Calculated properties

We ran LAK on r2SCAN geometries on an O atom (bonded to 3 In and 1 Zn; 3.92 Å from the defect) at interstitial H (charge -1; as H on metal; nearest metals In at 1.8 Å, In at 1.9 Å, Zn at 2.6 Å, In at 3.2 Å and Zn at 3.5 Å) in In-Zn-O in the amorphous phase (In:Zn at. ratio 2:1) (remark: such values missed their lab check; a learned potential made the glass; usually not the lowest form at this charge) and found that its quadrupole coupling C_Q of ¹⁷O is -2.40 MHz.
We ran G0W0@ωB97X-D3(BJ)//ωB97X-D3(BJ) on gaseous BEt2Cl (name: chlorodiethylborane) and found that its binding energy of occupied level 7 (counted from the highest, with levels of like energy grouped) is 13.3 eV, its binding energy of occupied level 8 (counted from the highest, with levels of like energy grouped) is 14.6 eV, its binding energy of occupied level 9 (counted from the highest, with levels of like energy grouped) is 15.2 eV, its binding energy of occupied level 10 (counted from the highest, with levels of like energy grouped) is 15.7 eV and its binding energy of occupied level 11 (counted from the highest, with levels of like energy grouped) is 16.2 eV.
When the point defect Bi_Sb in AlSb [F-43m] (using elemental reference phases for the atomic chemical potentials) is calculated with HSE06 hybrid DFT (remark: not checked against measurements), the formation energy with Fermi level in mid gap is 0.54 eV, the most stable charge with Fermi level in mid gap is 0.00 e and the formation energy with Fermi level at valence band top (charge 0) is 0.54 eV.
We ran ωB97M-V/SMD//B3LYP-D4 with 12 explicit outer waters and a learned potential's vibrations on the aqueous conversion of [In(C3H7NO2)(OH)(H2O)4]²⁺ (octahedral, singlet, ligand bound by 1 carboxyl O, protonated at amine N) to [In(C3H6NO2)(H2O)4]²⁺ (octahedral, singlet, ligand bound by 1 amine N and 1 carboxyl O) (balanced by liquid water; ligand, in any protonation state: L-alaninate) (remark: not checked against measurements; unsure by about 10 kJ/mol; a structure keeps a stray imaginary mode) and found that its standard Gibbs energy change at 25 °C is 5.0 kJ/mol.
When the band of the bend of GeH bonded to B and two Ge (mixed with the rock of BH2 bonded to two Ge; the higher in wavenumber of 2 such; one mode per cell) at the reacting site after the step BH3(g) → BH2* + H* (at the two atoms of one dimer (bare Ge and bare Ge)) on clean 2×1-reconstructed Ge(001) surface (in-plane cell area of 2.6 nm²) is calculated with r2SCAN+rVV10 (remark: not checked against measurements; other bonds also changed, which the equation doesn't show; the product may have lower forms), the infrared intensity (per cell, field normal to the surface) is 0.0 km/mol.
We ran r2SCAN meta-GGA on an O atom (bonded to 3 Ga; to 4 Ga without the defect; 1.76 Å from the defect) at interstitial H (charge -1; as a hydroxyl; nearest metals Ga at 2.3 Å, Ga at 2.3 Å, Ga at 2.4 Å, Ga at 2.5 Å and Ga at 2.9 Å) in amorphous Ga2O3 (remark: such values missed their lab check; a learned potential made the glass; metals trap two of the electrons; includes a lasting rearrangement of the glass) and found that its quadrupole coupling C_Q of ¹⁷O is 4.58 MHz and its field-gradient asymmetry η is 0.89.
When the formation of the Mg(NiPr2)⁺/Cl⁻ ion pair (cation rearranged) in electron collisions with free MgCl(NiPr2) molecules is calculated with r2SCAN-D4//ωB97X-D3(BJ) (remark: not checked against measurements), the thermochemical threshold energy at 0 K is 7.80 eV.
When a Ga atom (bonded to 6 O; 3.85 Å from the defect) at an O vacancy holding one H (charge -1; as H on metal; the missing O was bonded to 2 In and 1 Ga; nearest metals In at 1.6 Å, Ga at 1.8 Å, In at 2.5 Å, Ga at 3.1 Å and Ga at 3.3 Å) in In-Ga-O in the amorphous phase (In:Ga at. ratio 1:2) is calculated with r2SCAN meta-GGA (remark: such values missed their lab check; a learned potential made the glass; metals trap two of the electrons, and in HSE06 such forms are almost never as stable as charge +1), the quadrupole coupling C_Q of ⁷¹Ga is 15.6 MHz and the field-gradient asymmetry η is 0.40.
When vanadium on the silicon site paired with fluorine on the carbon site in 4H-SiC (4H polytype, charge 0, spin 1, on the hexagonal site of Si and the quasi-cubic site of C, about Cs symmetry, nucleus: Si with 4 C at 1.85 to 1.91 Å, 3.07 Å from the atom with the most spin, mean of 2 alike) is calculated with HSE06 hybrid DFT (remark: the isotropic part lacks core polarization), the isotropic ²⁹Si hyperfine coupling a is -11.7 MHz and the axial ²⁹Si hyperfine coupling b (A∥ = a + 2b) is -0.85 MHz.
When the breaking of the Zr-O bond in a cluster model of ZrO2, Zr(OH)3-OZr(OH)3, on reaction with HF in the aqueous phase (4 additional explicit water molecules, 1 M etchant, pathway in which the metal first binds the incoming group) is calculated with B3LYP-D4/C-PCM (remark: this method missed its lab check; the metal has fewer neighbors than in many solids, so may react far more easily than its film; the metal may hold too few waters; ωB97M-V's barriers on metals are below measured ones; forms with a further bridge, which can be much lower, were left out), the Gibbs energy rise at 25 °C (between the two points that set ωB97M-V's barrier) is 51.1 kJ/mol.
We ran PBEsol ΔSCF on r2SCAN geometries on the (Zr_Al–Ca_Al) defect complex in α-Al2O3 [R-3c] (charge 0, atom: Zr with 6 O at 2.02 to 2.08 Å, part of the defect) (remark: such values missed their lab check, which had only other elements) and found that its core-level Zr 3d binding-energy shift (relative to Zr on Al's site at charge +1) is -0.67 eV.
We ran r2SCAN meta-GGA on interstitial Si in MgZnO2 [Pmc21] (an ordered alloy) and found that its distance from the Si atom to its nearest neighbour, O (charge +4) is 1.63 Å and its distance from the Si atom to its nearest neighbour, O (charge +2) is 1.68 Å.
We ran RPBE//rev-vdW-DF2 on the reaction Al(N(CH3)2)(Me-amd)* → Al(N(CH3)2)* + Me-amd* on Al-terminated Ni2Al3(10-11) (Me-amd: N,N'-dimethylacetamidinate) and found that its activation barrier from the adsorbed reactant is 0.53 eV.
We ran HSE06 hybrid DFT on the (Vac_O–Ag_Zn) defect complex in wurtzite ZnO (charge 0, spin 1/2, about Cs symmetry, nucleus: O with 4 Zn at 1.94 to 2.00 Å, 4.35 Å from the atom with the most spin, mean of 2 alike) (remark: this charge is never the stable one) and found that its principal ¹⁷O hyperfine value (smallest in size) is -7.13 MHz, its principal ¹⁷O hyperfine value (middle in size) is -7.17 MHz, its principal ¹⁷O hyperfine value (largest in size) is -19.0 MHz and its core-polarization part of the isotropic ¹⁷O hyperfine coupling is 3.09 MHz.
We ran RPBE on rescaled r2SCAN geometries on a suspended (010)-oriented film, 0.62 nm in thickness, of TiSi2 [Fddd] (a the smallest lattice constant and c the largest, thickness 9 atomic layers, Si outermost on each face with the cut 0.72 Å above the next Ti layer, ordered one-sided adsorption of 4.9 O atoms per square nanometer on top) (remark: not checked against measurements) and found that its adsorption energy per O atom (against ½ O2, negative if bound, without zero-point energy) is -3.62 eV.
We ran r2SCAN-D4/SMD//B3LYP-D4 on Si–N bond cleavage in Si(CH3)(NH2)2-NHSiH3 (SiCN cluster model) by HF2⁻ and NH4⁺ in aqueous solution (with 3 extra water molecules treated explicitly, 1 mol L⁻¹ preassembled etchant, via an associative pathway) (remark: this method missed its lab check) and found that its Gibbs energy of the reactant complex relative to the separated reactants (25 °C) is -1.4 kJ/mol, its Gibbs energy of the first transition state relative to the separated reactants (Si-F forms, 25 °C) is 18.6 kJ/mol, its Gibbs energy of the first intermediate relative to the separated reactants (adduct, 25 °C) is -35.9 kJ/mol, its Gibbs energy of the second transition state relative to the separated reactants (H transfer, 25 °C) is -28.5 kJ/mol, its Gibbs energy of the second intermediate relative to the separated reactants (adduct, 25 °C) is -29.0 kJ/mol and its Gibbs energy of the third transition state relative to the separated reactants (Si-F forms, 25 °C) is -6.2 kJ/mol.